First-principles data

We ran r²SCAN+rVV10 on a surface N atom (bonded to 2 Si, and to C of the adsorbate; 0.2 Å below the adsorbate-free surface's top heavy atom) beside intact adsorbed HCOOH on bare β-Si3N4(0001) (coverage 0.67 per nm²) (remark: the surface is metastable, as it has a lower form; at best metastable, as a reacted form is lower) and found that its shortest bond length N-Si is 1.65 Å, its longest bond length N-Si is 1.78 Å and its bond length N-C (to the adsorbate) is 1.52 Å.